compound & symmetry & system & theory & remark & result \\
\hline
Pt$_{3}$Ni(11$\bar{2}$0) & No. 166 & 4.1 Å slab & r2SCAN & - & ⟨d$_{NN}$⟩ 2.543 Å; geometric slab thickness excluding atomic radii 2.606 Å; minimum nearest-neighbour distance 2.303 Å \\
Ti$_{6}$Ru$_{7}$Al$_{16}$ & No. 225 & neutral $\mathrm{V_{Ru}}$ defect (site 2 of 2), 29-atom supercell, elemental reference states & HSE06 & doubtful: it includes the strain energy of another functional's geometry & formation enthalpy 2.1 eV \\
B6P5Sb & Cm & S substituting for P (site 4 of 5), 1 in 10 & HSE06 & doubtful: it includes the strain energy of another functional's geometry & ΔE$_{sub}$ 2.0 eV \\
CdZn$_{3}$Se$_{2}$Te$_{2}$ & No. 38 & $\mathrm{Bi_{Te}}$ defect (next to 2 Cd and 2 Zn), 1/8 substitution & r²SCAN+D3(BJ) & doubtful: it includes the strain energy of another functional's geometry & ΔE$_{sub}$ 2.1 eV \\
Zr$_{4}$SnC$_{2}$Sb & No. 187 & neutral $\mathrm{V_{Zr}}$ defect (site 2 of 2), cell size N$_{atoms}$ = 32 & BEEF-vdW & - & density of states within about 0.4 eV of the Fermi energy 0.434 states/eV per atom \\
La$_{2}$Au$_{4}$Al$_{3}$Si & No. 115 & neutral $\mathrm{Si_{Au}}$ defect (site 1 of 3), cell size N$_{atoms}$ = 30 & r²SCAN+rVV10+SOC & - & density of states within about 0.4 eV of the Fermi energy 0.399 states/eV per atom \\
Rh$_{3}$In$_{4}$(10$\bar{1}$1) & No. 166 & 11.5 Å slab & r²SCAN+SOC & - & density of states within about 0.2 eV of the Fermi energy 0.601 states/eV per atom \\
Y$_{3}$ScAg$_{2}$(110) & No. 123 & 10.1 Å slab & r2SCAN & - & work function Φ 3.1 eV \\
BaYb$_{2}$NiO$_{5}$ & - & (100)-oriented film, ca. 7 Å thick, outermost nickel exchanged for manganese & PBEsol & doubtful & work function Φ 3.0 eV \\
MnGaGe & No. 129 & $\mathrm{Re_{Ge}}$ defect, 1/8 substitution & r2SCAN & - & lattice parameter a 4.077 Å; unit-cell edge length c 5.839 Å; mean dopant-site bond length (CN = 9) 2.601 Å; ΔV$_{atom}$/V$_{atom}$ 1.506 % \\
NbCoP & No. 157 & - & HSEsol & - & density of states within about 0.4 eV of the Fermi energy 0.477 states/eV per atom \\
In$_{3}$Al$_{2}$NP$_{4}$ & No. 8 & neutral $\mathrm{V_{In}}$ defect (next to 4 P), cell size N$_{atoms}$ = 30 & HSE06 & - & calculated maximum gap around the Fermi energy 0.598 eV; calculated energy separation between the highest filled and lowest empty states 0.598 eV; total spin magnetic moment of the cell 1 μB; highest spin moment of any atom 0.335 μB \\